Calculated properties

monoclinic AlK2OHF5 in P2 by HSE06 hybrid DFT -> computed band gap 7.20 eV
monoclinic AlInZnO4 in P2/m by HSE06 hybrid DFT -> computed band gap 3.47 eV
tetragonal TaLiSF4 in P4/nmm by r2SCANh, of the electrons alone, at long wavelengths -> birefringence 0.398, refractive index 1.625
tetragonal Pd2Ta3Se in P4/nmm by r2SCAN meta-GGA -> density 13.10 g/cm³, energy above competing phases 82 meV/atom, cohesive energy 6.19 eV/atom, states at Fermi level 0.82 per eV per atom
hexagonal boron nitride by r2SCAN+rVV10 -> density 2.33 g/cm³, energy above competing phases -1229 meV/atom, cohesive energy 6.96 eV/atom [measured: density 2.25 g/cm³ (layered, graphite-like), cohesive energy 6.6 eV per atom (hexagonal)]
orthorhombic ZnPd2Ca2 in Immm by r2SCAN meta-GGA -> computed band gap 0.00 eV
tetragonal Ga8NiCo in P4/mmm, (1 1 2) slab, spin-restricted by r2SCAN meta-GGA -> surface energy 1.04 J/m2
tetragonal MnSn2 (manganese distannide) in I4/mcm by r2SCAN meta-GGA -> largest atomic moment 3.58 μB, magnetisation 0.00 T, size of the spin polarisation at Fermi level 0.00 %, lead of parallel spins over the best other order -77.6 meV per magnetic atom [measured: ordered moment 2.33 μB (tetragonal, for Mn, 4.2 K)]